{"compound": "ordered HgSn0.5Si0.5P2", "space_group": "I-4, no. 82", "method": "DFT (r2SCAN)", "computed band gap [eV]": 0.78}
{"compound": "La2O6RhSc", "space_group": "P21/c, no. 14", "system": "T = 300 K", "method": "DFT (r2SCAN)", "lattice thermal conductivity [W/(m K)]": 4.9, "isotopically pure lattice thermal conductivity [W/(m K)]": 4.9, "lattice thermal conductivity in 100 nm grains [W/(m K)]": 3.0, "lattice thermal diffusivity [mm²/s]": 1.9, "isochoric heat capacity [MJ/(m³ K)]": 2.60, "heat capacity weighted anharmonic linewidth percent of frequency": 2.2}
{"compound": "GaMnS4Sc", "space_group": "Pnma, no. 62", "method": "DFT (r2SCAN)", "rms displacement at 298 K (Ga, a) [Å]": 0.099, "rms displacement at 298 K (Ga, b) [Å]": 0.103, "rms displacement at 298 K (Ga, c) [Å]": 0.080, "rms displacement at 298 K (S, a) [Å]": 0.095, "rms displacement at 298 K (S, b) [Å]": 0.096, "rms displacement at 298 K (S, c) [Å]": 0.090}
{"compound": "rhombohedral GST-124", "system": "negative charge carriers (e⁻)", "method": "HSE06 + SOC", "highest power factor over relaxation time (with a coefficient of at least 100 microvolt per K, 300 K) [×10¹⁰ W/(m K² s)]": 4.7}
{"compound": "Pd3TlH", "space_group": "Pm-3m", "method": "DFT (r2SCAN)", "mean linear thermal expansion at 300 K [ppm/K]": 25.0, "fully quasi harmonic thermal expansion at 300 K [ppm/K]": 35.0, "mean Gruneisen parameter at 300 K": 3.78, "thermal pressure at 300 K [MPa/K]": 10.5, "zero point swelling [% of volume]": 1.18, "volume at 300 K [Å³/atom]": 14.07}
{"compound": "Ca3Fe2N4", "space_group": "Imm2, no. 44", "method": "DFT (r2SCAN)", "mean phonon frequency (Ca) [cm-1]": 199, "mean phonon frequency (Fe) [cm-1]": 285, "mean phonon frequency (N) [cm-1]": 455}
{"compound": "YGaF6", "space_group": "Fm-3m", "system": "holes", "method": "r²SCAN + SOC", "highest power factor over relaxation time (300 K) [×10¹⁰ W/(m K² s)]": 33, "highest power factor over relaxation time (600 K) [×10¹⁰ W/(m K² s)]": 45, "highest power factor over relaxation time (900 K) [×10¹⁰ W/(m K² s)]": 48}
{"compound": "Ca4GeS5", "space_group": "I4", "system": "electrons", "method": "r²SCAN + SOC", "highest power factor over relaxation time (300 K) [×10¹⁰ W/(m K² s)]": 11, "highest power factor over relaxation time (600 K) [×10¹⁰ W/(m K² s)]": 31, "highest power factor over relaxation time (900 K) [×10¹⁰ W/(m K² s)]": 57}
{"compound": "BGe3H4NO8", "space_group": "P-1, no. 2", "system": "negative charge carriers (e⁻)", "method": "r²SCAN + SOC", "Seebeck coefficient at 900 K (doping 1e+18 per cm³) [μV/K]": -548, "Seebeck coefficient at 900 K (doping 1e+19 per cm³) [μV/K]": -351, "Seebeck coefficient at 900 K (doping 1e+20 per cm³) [μV/K]": -167}
{"compound": "As5SSc6", "space_group": "C2/m, no. 12", "method": "DFT (r2SCAN)", "volume [Å³ per atom]": 20.1}
{"compound": "AgBaLaS3", "space_group": "Cmcm, no. 63", "system": "negative charge carriers (e⁻)", "method": "r²SCAN + SOC", "Seebeck coefficient at 300 K (doping 1e+18 per cm³) [μV/K]": -474, "Seebeck coefficient at 300 K (doping 1e+19 per cm³) [μV/K]": -280, "Seebeck coefficient at 300 K (doping 1e+20 per cm³) [μV/K]": -111, "Seebeck coefficient at 300 K (doping 1e+21 per cm³) [μV/K]": -28}
{"compound": "ordered Sr3.5Ca0.5PdO6", "space_group": "R32, no. 155", "system": "T = 600 K", "method": "DFT (r2SCAN)", "median free path (heat carriers) [nm]": 13, "median speed (heat carriers) [km/s]": 3.0, "median lifetime (heat carriers) [ps]": 3.6}
{"compound": "K2CuVS4", "space_group": "Fddd", "method": "r²SCAN+rVV10", "mean on site force constant (K) [N/m]": 27, "mean on site force constant (Cu) [N/m]": 100, "mean on site force constant (V) [N/m]": 400, "mean on site force constant (S) [N/m]": 139}
{"compound": "cesium europium tribromide", "space_group": "Pnma, no. 62", "method": "r²SCAN+rVV10", "rms displacement at 298 K (Br, a) [Å]": 0.212, "rms displacement at 298 K (Br, b) [Å]": 0.207, "rms displacement at 298 K (Br, c) [Å]": 0.223}
{"compound": "Ir2K3O9Zr", "space_group": "P63/mmc, no. 194", "system": "T = 300 K", "method": "DFT (r2SCAN)", "lattice thermal conductivity [W/(m K)]": 3.8, "isotopically pure lattice thermal conductivity [W/(m K)]": 3.9, "lattice thermal conductivity in 100 nm grains [W/(m K)]": 2.9, "lattice thermal diffusivity [mm²/s]": 1.6, "isochoric heat capacity [MJ/(m³ K)]": 2.45, "heat capacity weighted anharmonic linewidth percent of frequency": 1.7}
{"compound": "InSbTe2", "space_group": "R3m, no. 160", "method": "r²SCAN+rVV10", "remark": "without LO-TO splitting", "top optical phonon [cm⁻¹]": 148}